Simulation summary

Measurements on CuAl2O4 (spinel, Fd-3m) find a density of 4.6 g/cm³ (X-ray density). r²SCAN+U predicts that CuAl2O4 (space group I41/amd) has a density of 4.61 g cm⁻³ and a signed distance to the hull of all other phases (positive above) of 42 meV atom⁻¹.
DFT-r2SCAN predicts that NiSiTe (space group R$\bar{3}$m) has a density of 6.34 g cm⁻³, a signed distance to the hull of all other phases (positive above) of 64 meV atom⁻¹, a crystal binding energy relative to isolated atoms of 4.12 eV/atom and a N(E$_F$) of 0.52 per eV per atom.
DFT-r2SCAN predicts that CaPtO$_3$ (space group R$\bar{3}$) (no spin) has a density of 7.38 g cm⁻³ and a crystal binding energy relative to isolated atoms of 4.97 eV/atom.
In the lab, ScAlO3 (perovskite, Pnma) shows a density of 4.28 g/cm³. DFT-r2SCAN predicts that ScAlO$_3$ (scandium aluminate) (space group P6$_3$cm) has a density of 3.89 g cm⁻³, a signed distance to the hull of all other phases (positive above) of 12 meV atom⁻¹ and a crystal binding energy relative to isolated atoms of 6.80 eV/atom.